First-principles data

With r2SCAN + harmonic transition-state theory, we obtain for a threefold-coordinated As atom (two Ga neighbors, one Al neighbor, one dangling bond) near the Al2O3/As-terminated GaAs(001) interface (1.0 Å into the GaAs from interface 2, the lower As-terminated (001) face of GaAs against Al2O3, total charge 0, reaction: As-H → bare As + H in a nearby bond) (remark: one path at one site in one model; the bonds that change differ from those named; only H's modes are counted; no tunnelling; not checked against measurements) a hydrogen-to-deuterium isotope effect on the forward reaction rate at 125 °C of 2.4 and a hydrogen-to-deuterium isotope effect on the forward reaction rate at 400 °C of 1.8.

Calculations on the •Ga≡N3 defect near the interface of SiO2 on polar-face GaN (0.7 Å into the GaN from interface 1, the Ga face, (0001), of GaN against SiO2, total charge 0, reaction: among the atoms of Ga• + HF, a step that breaks N-Ga, Ga-F and O-H and forms Ga-H, Ga-F and Ga-O) with r2SCAN + harmonic transition-state theory (remark: one path at one site in one model; a more direct path may be much lower; more than one step, with one saddle converged; only H's modes are counted, with one too many at the saddle; no tunnelling; not checked against measurements) yield a hydrogen-to-deuterium isotope effect on the forward reaction rate at 125 °C of 4.7, a hydrogen-to-deuterium isotope effect on the forward reaction rate at 400 °C of 2.1, a ratio of reverse rate constants for H and D, kr(H)/kr(D), at 125 °C of 2.0 and a ratio of reverse rate constants for H and D, kr(H)/kr(D), at 400 °C of 1.4.

With r2SCAN + harmonic transition-state theory, we obtain for a Si dangling bond (backed by three Si, a centre of the Pb family) near the interface of Si4O5N2/Si(001) interface (0.9 Å into the Si from interface 1, total charge +1, reaction: Si-H + H on an anion → bare Si + H2) (remark: one path at one site in one model; the H2 is bound to the site; only H's modes are counted; no tunnelling; the same calculation in HSE06 missed its lab check) a hydrogen-to-deuterium isotope effect on the forward reaction rate at 125 °C of 4.3, a hydrogen-to-deuterium isotope effect on the forward reaction rate at 400 °C of 2.5, a ratio of reverse rate constants for H and D, kr(H)/kr(D), at 125 °C of 1.7 and a ratio of reverse rate constants for H and D, kr(H)/kr(D), at 400 °C of 1.7.

Calculations on a Si_3≡C• defect near the interface of SiO2 on the polar faces of 4H-SiC (0.8 Å into the 4H-SiC from interface 2, the C face, (000-1), of 4H-SiC against SiO2, total charge +1, reaction: among the atoms of C-H + H on an anion, a step that breaks C-H and C-H and forms H-H) with r2SCAN + harmonic transition-state theory (remark: one path at one site in one model; a more direct path may be much lower; a higher saddle may be missing; only H's modes are counted; no tunnelling; the same calculation in HSE06 missed its lab check) yield a hydrogen-to-deuterium isotope effect on the forward reaction rate at 125 °C of 2.1, a hydrogen-to-deuterium isotope effect on the forward reaction rate at 400 °C of 1.5, a ratio of reverse rate constants for H and D, kr(H)/kr(D), at 125 °C of 1.0 and a ratio of reverse rate constants for H and D, kr(H)/kr(D), at 400 °C of 1.2.

Calculations on a Ga dangling-bond centre with two As and one O neighbours near the interface of Al2O3 and cation-terminated In0.5Ga0.5As(001) (0.5 Å into the In0.5Ga0.5As from interface 1, the upper cation-terminated (001) face of In0.5Ga0.5As against Al2O3, total charge 0, reaction: Ga• + H2O → Ga-OH + H) with r2SCAN + harmonic transition-state theory (remark: one path at one site in one model; the released atom ends up bonded, not free; the reactants have a lower arrangement; only H's modes are counted; no tunnelling; not checked against measurements) yield a hydrogen-to-deuterium isotope effect on the forward reaction rate at 125 °C of 5.0 and a hydrogen-to-deuterium isotope effect on the forward reaction rate at 400 °C of 2.6.

With r2SCAN + harmonic transition-state theory, we obtain for an O vacancy near the interface of amorphous Al2O3 on ZnO(11-20) (0.5 Å into the ZnO from interface 1, total charge 0, reaction: the O vacancy + H2 → 2 H on its cations) (remark: one path at one site in one model; the H2 is bound to the site; only H's modes are counted; no tunnelling; not checked against measurements) a hydrogen-to-deuterium isotope effect on the forward reaction rate at 125 °C of 3.7, a hydrogen-to-deuterium isotope effect on the forward reaction rate at 400 °C of 2.4, a ratio of reverse rate constants for H and D, kr(H)/kr(D), at 125 °C of 2.0 and a ratio of reverse rate constants for H and D, kr(H)/kr(D), at 400 °C of 1.6.

With r2SCAN + harmonic transition-state theory, we obtain for a regular Si-O bond near the interface of HfO2/SiO2 on Si(001) (1.7 Å into the amorphous SiO2 from interface 1, the upper (001) face of Si against SiO2, total charge 0, reaction: among the atoms of Si-O + H2O, a step that breaks Hf-O and O-H and forms O-H and Si-O) (remark: one path at one site in one model; a more direct path may be much lower; only H's modes are counted, with one too many at the saddle; no tunnelling; not checked against measurements) a hydrogen-to-deuterium isotope effect on the forward reaction rate at 125 °C of 1.7, a hydrogen-to-deuterium isotope effect on the forward reaction rate at 400 °C of 1.3, a ratio of reverse rate constants for H and D, kr(H)/kr(D), at 125 °C of 1.5 and a ratio of reverse rate constants for H and D, kr(H)/kr(D), at 400 °C of 1.2.

Calculations on V_O near the interface of HfO2/SiO2 on Si0.75Ge0.25(001) pseudomorphically strained to Si (0.3 Å into the Si0.75Ge0.25 from interface 1, the upper (001) face of Si0.75Ge0.25 against SiO2, total charge +1, reaction: Si-H-Si → Si-Si + H on a nearby anion) with r2SCAN + harmonic transition-state theory (remark: one path at one site in one model; only H's modes are counted; no tunnelling; not checked against measurements) yield a hydrogen-to-deuterium isotope effect on the forward reaction rate at 125 °C of 1.5 and a hydrogen-to-deuterium isotope effect on the forward reaction rate at 400 °C of 1.4.

With r2SCAN + harmonic transition-state theory, we obtain for the •Ga≡N3 defect near the interface of Si3N4 on polar-face GaN (0.6 Å into the GaN from interface 1, the Ga face, (0001), of GaN against Si3N4, total charge 0, reaction: Ga• + H2 → Ga-H + H) (remark: one path at one site in one model; the released atom ends up bonded, not free; the H2 is bound to the site; only H's modes are counted; no tunnelling; not checked against measurements) a hydrogen-to-deuterium isotope effect on the forward reaction rate at 125 °C of 3.1, a hydrogen-to-deuterium isotope effect on the forward reaction rate at 400 °C of 2.2, a ratio of reverse rate constants for H and D, kr(H)/kr(D), at 125 °C of 5.7 and a ratio of reverse rate constants for H and D, kr(H)/kr(D), at 400 °C of 2.8.

With r2SCAN + harmonic transition-state theory, we obtain for non-defect O atom near the interface of a-In3GaZn2O8 with an a-HfO2 overlayer (6.6 Å into the amorphous In3GaZn2O8 from interface 2, total charge +1, reaction: O-H → H on another O, sought towards the channel's middle) (remark: one path at one site in one model; may include a change elsewhere in the stack; only H's modes are counted; no tunnelling; not checked against measurements) a hydrogen-to-deuterium isotope effect on the forward reaction rate at 125 °C of 3.0, a hydrogen-to-deuterium isotope effect on the forward reaction rate at 400 °C of 2.0, a ratio of reverse rate constants for H and D, kr(H)/kr(D), at 125 °C of 3.6 and a ratio of reverse rate constants for H and D, kr(H)/kr(D), at 400 °C of 2.3.

With r2SCAN + harmonic transition-state theory, we obtain for vacant O site near the boundary between non-crystalline Al2O3 and non-crystalline InGaZnO4 (0.4 Å into the amorphous Al2O3 from interface 2, total charge +1, reaction: H in the O vacancy → the vacancy + H on a nearby anion) (remark: one path at one site in one model; only H's modes are counted; no tunnelling; not checked against measurements) a hydrogen-to-deuterium isotope effect on the forward reaction rate at 125 °C of 2.1 and a hydrogen-to-deuterium isotope effect on the forward reaction rate at 400 °C of 1.7.

With r2SCAN + harmonic transition-state theory, we obtain for normal Hf-O bond near the interface of a-HfO2 on a-In2O3 (2.0 Å into the amorphous HfO2 from interface 1, total charge 0, reaction: Hf-O + H2 → Hf-H + H-O) (remark: one path at one site in one model; may include a change elsewhere in the stack; only H's modes are counted; no tunnelling; not checked against measurements) a hydrogen-to-deuterium isotope effect on the forward reaction rate at 125 °C of 2.6, a hydrogen-to-deuterium isotope effect on the forward reaction rate at 400 °C of 2.2, a ratio of reverse rate constants for H and D, kr(H)/kr(D), at 125 °C of 2.8 and a ratio of reverse rate constants for H and D, kr(H)/kr(D), at 400 °C of 2.0.

With r2SCAN + harmonic transition-state theory, we obtain for the •Si≡N3 defect near the interface of Si3N4 on polar-face Al0.25Ga0.75N (1.0 Å into the amorphous Si3N4 from interface 2, the N face, (000-1), of Al0.25Ga0.75N against Si3N4, total charge 0, reaction: Si-H → bare Si + H on a nearby anion) (remark: one path at one site in one model; a route with other bond changes is lower; only H's modes are counted; no tunnelling; not checked against measurements) a hydrogen-to-deuterium isotope effect on the forward reaction rate at 125 °C of 2.1, a hydrogen-to-deuterium isotope effect on the forward reaction rate at 400 °C of 1.7, a ratio of reverse rate constants for H and D, kr(H)/kr(D), at 125 °C of 3.9 and a ratio of reverse rate constants for H and D, kr(H)/kr(D), at 400 °C of 2.4.

Calculations on vacant O site near the boundary between non-crystalline Al2O3 and non-crystalline InGa3Zn2O8 (4.9 Å into the amorphous InGa3Zn2O8 from interface 1, total charge +1, reaction: H in the O vacancy → the vacancy + H on a nearby anion) with r2SCAN + harmonic transition-state theory (remark: one path at one site in one model; only H's modes are counted; no tunnelling; not checked against measurements) yield a hydrogen-to-deuterium isotope effect on the forward reaction rate at 125 °C of 1.9, a hydrogen-to-deuterium isotope effect on the forward reaction rate at 400 °C of 1.6, a ratio of reverse rate constants for H and D, kr(H)/kr(D), at 125 °C of 6.3 and a ratio of reverse rate constants for H and D, kr(H)/kr(D), at 400 °C of 3.0.

Calculations on a regular Si-N bond near the interface of nitrided SiO2 on Si(001) (1.5 Å into the amorphous SiO2 from interface 1, total charge 0, reaction: Si-N + H2 → Si-H + H-N) with r2SCAN + harmonic transition-state theory (remark: one path at one site in one model; may include a change elsewhere in the stack; the reactants have a lower arrangement; only H's modes are counted; no tunnelling; not checked against measurements) yield a hydrogen-to-deuterium isotope effect on the forward reaction rate at 125 °C of 1.9 and a hydrogen-to-deuterium isotope effect on the forward reaction rate at 400 °C of 1.9.

Calculations on an O vacancy near the interface of amorphous SiO2 on amorphous InGaZnO4 (model 2) (1.8 Å into the amorphous SiO2 from interface 1, total charge 0, reaction: Si-Si + HCl → Si-Cl + H-Si) with r2SCAN + harmonic transition-state theory (remark: one path at one site in one model; may include a change elsewhere in the stack; only H's modes are counted, with one too many at the saddle; no tunnelling; not checked against measurements) yield a hydrogen-to-deuterium isotope effect on the forward reaction rate at 125 °C of 1.7, a hydrogen-to-deuterium isotope effect on the forward reaction rate at 400 °C of 1.3, a ratio of reverse rate constants for H and D, kr(H)/kr(D), at 125 °C of 2.3 and a ratio of reverse rate constants for H and D, kr(H)/kr(D), at 400 °C of 1.5.

Calculations on a Ge3≡Ge• dangling bond near the GeO2/Ge(001) interface (1.5 Å into the Ge from interface 2, total charge +1, reaction: Ge-H + H in a bond of the channel → bare Ge + H2) with r2SCAN + harmonic transition-state theory (remark: one path at one site in one model; an end point may not be fully relaxed; more than one step, with one saddle converged; only H's modes are counted; no tunnelling; not checked against measurements) yield a hydrogen-to-deuterium isotope effect on the forward reaction rate at 125 °C of 2.9 and a hydrogen-to-deuterium isotope effect on the forward reaction rate at 400 °C of 2.0.

Calculations on a dangling bond of C3≡Si• type near the Al2O3/4H-SiC(0001) interface (0.8 Å into the 4H-SiC from interface 1, the Si face, (0001), of 4H-SiC against Al2O3, total charge 0, reaction: Si-H → bare Si + H in a nearby bond) with r2SCAN + harmonic transition-state theory (remark: one path at one site in one model; the bonds that change differ from those named; only H's modes are counted, with one too many at the saddle; no tunnelling; the same calculation in HSE06 missed its lab check) yield a hydrogen-to-deuterium isotope effect on the forward reaction rate at 125 °C of 0.6, a hydrogen-to-deuterium isotope effect on the forward reaction rate at 400 °C of 0.8, a ratio of reverse rate constants for H and D, kr(H)/kr(D), at 125 °C of 0.9 and a ratio of reverse rate constants for H and D, kr(H)/kr(D), at 400 °C of 0.9.

Calculations on vacant O site near the boundary between non-crystalline HfO2 and non-crystalline InGaZnO4 (1.1 Å into the amorphous HfO2 from interface 1, total charge +1, reaction: H in the O vacancy → the vacancy + H on a nearby anion) with r2SCAN + harmonic transition-state theory (remark: one path at one site in one model; may include a change elsewhere in the stack; only H's modes are counted; no tunnelling; not checked against measurements) yield a hydrogen-to-deuterium isotope effect on the forward reaction rate at 125 °C of 1.6 and a hydrogen-to-deuterium isotope effect on the forward reaction rate at 400 °C of 1.5.

With r2SCAN + harmonic transition-state theory, we obtain for a Si dangling bond (backed by one Ge, one O and one Si) near the interface of SiO2 on Si0.5Ge0.5(001) strained to Si (0.7 Å into the Si0.5Ge0.5 from interface 2, total charge 0, reaction: Si• + H2 → Si-H + H) (remark: one path at one site in one model; the released atom ends up bonded, not free; only H's modes are counted; no tunnelling; the same calculation in HSE06 missed its lab check) a hydrogen-to-deuterium isotope effect on the forward reaction rate at 125 °C of 4.6, a hydrogen-to-deuterium isotope effect on the forward reaction rate at 400 °C of 2.8, a ratio of reverse rate constants for H and D, kr(H)/kr(D), at 125 °C of 3.8 and a ratio of reverse rate constants for H and D, kr(H)/kr(D), at 400 °C of 2.3.

With r2SCAN + harmonic transition-state theory, we obtain for a regular Hf-O bond near the interface of monoclinic HfO2(001) on amorphous SiO2 (0.3 Å into the monoclinic HfO2 from interface 1, total charge 0, reaction: Hf-O + H2O → Hf-OH + H-O) (remark: one path at one site in one model; only H's modes are counted; no tunnelling; not checked against measurements) a hydrogen-to-deuterium isotope effect on the forward reaction rate at 125 °C of 4.2, a hydrogen-to-deuterium isotope effect on the forward reaction rate at 400 °C of 2.5, a ratio of reverse rate constants for H and D, kr(H)/kr(D), at 125 °C of 3.6 and a ratio of reverse rate constants for H and D, kr(H)/kr(D), at 400 °C of 2.4.

With r2SCAN + harmonic transition-state theory, we obtain for a regular O atom near the interface of amorphous Al2O3 on β-Ga2O3(-201) (1.4 Å into the amorphous Al2O3 from interface 1, total charge +1, reaction: O-H → H on another O, sought towards the channel's middle) (remark: one path at one site in one model; only H's modes are counted; no tunnelling; not checked against measurements) a hydrogen-to-deuterium isotope effect on the forward reaction rate at 125 °C of 3.7, a hydrogen-to-deuterium isotope effect on the forward reaction rate at 400 °C of 2.3, a ratio of reverse rate constants for H and D, kr(H)/kr(D), at 125 °C of 3.6 and a ratio of reverse rate constants for H and D, kr(H)/kr(D), at 400 °C of 2.3.

With r2SCAN + harmonic transition-state theory, we obtain for a Si dangling bond (backed by two Si and one O) near the interface of HfO2 on Si(001) (0.4 Å into the Si from interface 1, the upper (001) face of Si against HfO2, total charge +1, reaction: among the atoms of Si-H + H in a bond of the channel, a step that breaks Si-H, Si-O and Si-H and forms Si-Si, Si-H, O-H and Hf-O) (remark: one path at one site in one model; a more direct path may be much lower; only H's modes are counted; no tunnelling; not checked against measurements) a hydrogen-to-deuterium isotope effect on the forward reaction rate at 125 °C of 2.5, a hydrogen-to-deuterium isotope effect on the forward reaction rate at 400 °C of 1.9, a ratio of reverse rate constants for H and D, kr(H)/kr(D), at 125 °C of 4.8 and a ratio of reverse rate constants for H and D, kr(H)/kr(D), at 400 °C of 2.6.

Calculations on vacant O site near the boundary between non-crystalline HfO2 and non-crystalline InGaZn4O7 (5.5 Å into the amorphous HfO2 from interface 2, total charge +2, reaction: H in the O vacancy + H on a nearby anion → the vacancy + H2) with r2SCAN + harmonic transition-state theory (remark: one path at one site in one model; the H2 is bound to the site; more than one step, with one saddle converged; the reactants have a lower arrangement; only H's modes are counted; no tunnelling; not checked against measurements) yield a hydrogen-to-deuterium isotope effect on the forward reaction rate at 125 °C of 3.3 and a hydrogen-to-deuterium isotope effect on the forward reaction rate at 400 °C of 2.1.